At the r2SCAN with half a core hole level, an O atom (neighbours Ga at 1.82 Å (which has 4 O), Ga at 1.86 Å (5 O), Zn at 2.07 Å (5 O)) in a-InGaZnO₄ at a low density of 5.53 g/cm³ (defect-free, quenched sample 2, 1 eV broadening, energy scale calibrated to ZnO's measured peak) (remark: such values missed their lab check; a learned potential made the glass) shows a leading-edge position of the O K-edge XAS at σ_abs = 0.25 Mb of 532.47 eV, a centroid energy of the O K-edge absorption spectrum between 528 and 548 eV of 539.22 eV, an E_peak (O K-edge XAS, peak 1 of 2) of 536.5 eV and a position of the 2nd of 2 oxygen K-edge absorption peaks of 542.2 eV. According to r2SCAN with half a core hole, an O atom (neighbours Ga at 1.86 Å (which has 4 O), Ga at 1.94 Å (4 O), Zn at 2.17 Å (5 O), In at 2.20 Å (5 O)) in a-In–Ga–Zn–O with cation ratio In:Ga:Zn = 1:3:2 (defect-free, quenched sample 2, 1 eV broadening, energy scale calibrated to ZnO's measured peak) (remark: such values missed their lab check; a learned potential made the glass) has a leading-edge position of the O K-edge XAS at σ_abs = 0.25 Mb of 532.86 eV, a centroid energy of the O K-edge absorption spectrum between 528 and 548 eV of 539.16 eV, an E_peak (O K-edge XAS, peak 1 of 2) of 535.7 eV and a position of the 2nd of 2 oxygen K-edge absorption peaks of 538.0 eV. According to r2SCAN with a full core hole, an O atom (neighbours Ga at 1.93 Å (which has 5 O), In at 2.02 Å (5 O), In at 2.13 Å (6 O)) in amorphous In-Ga-O with In:Ga = 1:1 (defect-free, quenched sample 3, 1 eV broadening, energy scale calibrated to ZnO's measured peak) (remark: such values missed their lab check; a learned potential made the glass) has a leading-edge position of the O K-edge XAS at σ_abs = 0.25 Mb of 531.41 eV, a centroid energy of the O K-edge absorption spectrum between 528 and 548 eV of 538.55 eV, an E_peak (O K-edge XAS, peak 1 of 4) of 533.0 eV, a position of the 2nd of 4 oxygen K-edge absorption peaks of 535.6 eV, a photon energy at the 3rd of 4 O K-edge absorption maxima of 539.4 eV and an O K-edge XAS peak position (4th of 4 peaks) of 543.7 eV. According to r2SCAN with half a core hole, an O atom (neighbours Zn at 1.88 Å (which has 4 O), In at 2.15 Å (5 O), In at 2.19 Å (5 O)) in a-In–Ga–Zn–O with cation ratio In:Ga:Zn = 2:1:1 (defect-free, quenched sample 4, 1 eV broadening, energy scale calibrated to ZnO's measured peak) (remark: such values missed their lab check; a learned potential made the glass) has a leading-edge position of the O K-edge XAS at σ_abs = 0.25 Mb of 531.25 eV, a centroid energy of the O K-edge absorption spectrum between 528 and 548 eV of 538.23 eV, an E_peak (O K-edge XAS, peak 1 of 3) of 533.4 eV, a position of the 2nd of 3 oxygen K-edge absorption peaks of 537.7 eV and a photon energy at the 3rd of 3 O K-edge absorption maxima of 540.8 eV.